DFT results

At the r2SCAN on HSE06 geometries level, a complex of Zn at the Ga position and Mn at the Ga position in wurtzite gallium(III) nitride (charge 0, spin 3/2, about Cs symmetry, nucleus: Ga with 4 N at 1.94 to 1.98 Å, 3.18 Å from the atom with the most spin, mean of 2 alike) (remark: the isotropic part lacks core polarization; in a test radical the isotropic part was over 25% off the all-electron value) shows an A<sub>iso</sub>(⁶⁹Ga) of 13.6 MHz and a ⁶⁹Ga anisotropic hyperfine parameter b (A∥ = a + 2b) of 0.78 MHz.
According to r2SCAN+rVV10, the P21/c monoclinic phase of Hf<sub>0.5</sub>Zr<sub>0.5</sub>O<sub>2</sub> with Ba dopants at 6.25% of cation sites and charge-neutralizing O vacancies at 3.12% of sites (epitaxially strained to the (111) plane of the polar phase at 0% biaxial strain, in its own lowest-energy orientation, single Hf<sub>15</sub>Zr<sub>15</sub>Ba<sub>2</sub>O<sub>62</sub> SQS) has an average Born effective charge of Ba of 2.88 e, an average Born effective charge of Hf of 5.20 e, an average Born effective charge of Zr of 5.23 e and an average Born effective charge of O of -2.62 e.
According to ωB97X-D3(BJ), the bimolecular gas-phase exchange Ga(C<sub>2</sub>H<sub>5</sub>)<sub>2</sub>(CH<sub>3</sub>) + Al(CH<sub>3</sub>)<sub>3</sub> → Ga(C<sub>2</sub>H<sub>5</sub>)(CH<sub>3</sub>)<sub>2</sub> + Al(C<sub>2</sub>H<sub>5</sub>)(CH<sub>3</sub>)<sub>2</sub> has a Ga-C distance (new bond, first product) of 1.97 angstrom, a Mayer bond order of the first product's new gallium–carbon bond of 1.05, a net atomic charge of Ga in the first product by Hirshfeld partitioning of 0.51 e, an Al-C distance (new bond, second product) of 1.96 angstrom, a Mayer bond order between the newly bonded Al and C atoms in the second product of 1.01 and a partial atomic charge of aluminum in the second product (Hirshfeld method) of 0.58 e.
At the HISS level, the V_GaH_2 complex near the Al<sub>2</sub>O<sub>3</sub>/GaN(0001) interface (d = 0.8 Å into GaN, interface 1: Ga-polar GaN(0001)/Al<sub>2</sub>O<sub>3</sub>) (remark: one site in one model; the defect moves or rebonds away from this site; includes a wider rearrangement of the stack; a broken-symmetry spin state; not checked against measurements) shows an energy required to remove 2 H as free atoms, with the charge staying at +1 of 8.29 eV.
At the ωB97M-V//r2SCAN+rVV10 level, the reaction Zr* + 4 F* + 3 CH3OH(g) → Zr vacancy + ZrF(OCH3)3(g) + 3 HF(g) at a top Zr atom (originally bonded to 6 F) on amorphous-phase ZrF<sub>4</sub> (1.39 nm² surface cell) (remark: r2SCAN+rVV10 missed its lab check on which materials etch; one site of one small amorphous model) shows an overall ΔE per removed atom of 4.26 eV.
At the r2SCAN with HSE06 band edges level, Na at the In position in ordered In<sub>0.5</sub>Al<sub>0.5</sub>P (P-4m2, #115) shows a zero-phonon line for electron capture in charge state -1 of 1.29 eV, a Franck–Condon shift for electron capture at charge -1 of 0.19 eV, an average phonon energy for electron capture in charge state -1 of 35 meV, a lower-bound estimate of the Huang–Rhys parameter S for electron trapping in charge state -1 of 5.5, a classical electron capture barrier for charge state -1 of 1.55 eV and a full width at half maximum of the emission band at room temperature for electron capture at charge -1 of 0.25 eV.
According to optB88-vdW on rev-vdW-DF2 geometries, an ordered monolayer of the thiol C6HF5S (R-SH → RS* + H*, R = pentafluorophenyl, H* on a surface anion) on rutile TiO<sub>2</sub>, clean (110) surface (areal density 3.49 nm⁻², 2-molecule supercell) (remark: not checked against measurements; sensitive to the slab's thickness; not every molecule is bonded to the surface; protons moved, so the layer isn't quite the equation's product) has a reaction energy per molecule relative to the uncoated surface and gas-phase molecules (negative = favorable) of -1.25 eV.
At the r2SCAN ΔSCF level, an O atom (of a hydroxyl; neighbours Ga at 1.91 Å (which has 4 O), Ga at 1.93 Å (5 O); H at 0.983 Å; 0.98 Å from the defect) at interstitial H (charge +1; as a hydroxyl; nearest metals Ga at 2.4 Å, Ga at 2.4 Å, Ga at 2.8 Å, Zn at 2.9 Å and Ga at 3.0 Å) in In-Ga-Zn oxide (amorphous, 1:4:1 metal atomic ratio) (remark: a learned potential made the glass; without the cell's charged background, about 0.2 eV higher per unit of positive charge) shows an O 1s BE shift vs. mean O BE of the defect-free film of 1.81 eV.